DFT results

At the mBEEF level, trigonal WMo₂S₂Se₂Te₂ in P3m1, trigonal (remark: doubtful: it includes the strain energy of another functional's geometry) shows an E_form of -0.50 eV/atom.
At the PET-MAD-S 1.6+D3(BJ) (machine-learned potential) level, tetragonal AgAsF₄ in P4/mmm, tetragonal shows an E_form of -1.64 eV/atom.
According to DFT (r2SCAN), orthorhombic TaMoCo₃Al₃ in Pmm2, orthorhombic has an E_form of -0.18 eV/atom.
At the MACE-MPA-0 (machine-learned potential) level, trigonal HfTaNb in P3m1, trigonal shows an E_form of 0.06 eV/atom.
According to DFT (PBEsol), orthorhombic Fe₂Co₃Pt₂Ni in Pmm2, orthorhombic has an E_form of -0.02 eV/atom.
At the rVV10 level, monoclinic C₈H₁₈N₂O₄ in C2/m, monoclinic shows an E_form of -0.47 eV/atom.
According to r²SCAN+rVV10, Sn3S4Te2 in P-3m1 has an E_form of -0.35 eV/atom.
According to DFT (PBEsol), rhombohedral Y₂MnZrS₆ in R3, rhombohedral has an E_form of -1.60 eV/atom.
According to DFT (r2SCAN), trigonal YLuSc₂O₆ in P3̄m1, trigonal has an E_form of -3.86 eV/atom.
At the DFT (r2SCAN) level, monoclinic HfZr₃Si₂Ge₂ in Pm, monoclinic shows an E_form of -0.89 eV/atom.
At the OFR2 level, tetragonal NbTaGe in P4/nmm, tetragonal shows an E_form of -0.32 eV/atom.
At the PET-OMat-S (machine-learned potential) level, Rh7Si in Fm-3m shows an E_form of -0.19 eV/atom.
According to DFT (PBEsol), monoclinic ScAlTa₂O₈ in P2, monoclinic has an E_form of -3.14 eV/atom.
According to rVV10, rhombohedral La₂SnBr₂ in R3̄m, rhombohedral has an E_form of -1.58 eV/atom.
According to PET-OMAD-S (machine-learned potential), rhombohedral Au₂PdSn₄ in R3̄m, rhombohedral has an E_form of -0.27 eV/atom.
At the rVV10 level, trigonal W₅AlN₆ in P3m1, trigonal (remark: doubtful: it includes the strain energy of another functional's geometry) shows an E_form of -0.31 eV/atom.
At the SG4 level, trigonal ScInS₂ in P3̄m1, trigonal shows an E_form of -1.24 eV/atom.
At the DFT (r2SCAN) level, InMnVCl6 in P312 shows an E_form of -1.46 eV/atom.
According to PET-MAD-S 1.6 (machine-learned potential), orthorhombic BaSrMg₂Ag₂ in Cmcm, orthorhombic has an E_form of -0.22 eV/atom.
At the DFT (LDA) level, monoclinic Li₂CdSiS₂Se₂ in Pm, monoclinic (remark: doubtful: it includes the strain energy of another functional's geometry) shows an E_form of -0.94 eV/atom.
According to mBEEF, orthorhombic C₂HgN₂Te₂ in Cmce, orthorhombic (remark: doubtful: it includes the strain energy of another functional's geometry) has an E_form of 0.60 eV/atom.
At the DFT (r2SCAN) level, tetragonal PdCdIn₄ in P4/mmm, tetragonal shows an E_form of -0.23 eV/atom.
According to DFT (PBEsol), CaLaPd2As2 in P-3m1 has an E_form of -1.13 eV/atom.
At the RPA@r²SCAN level, tetragonal ZrRh₂Cu in I4/mmm, tetragonal shows an E_form of -0.56 eV/atom.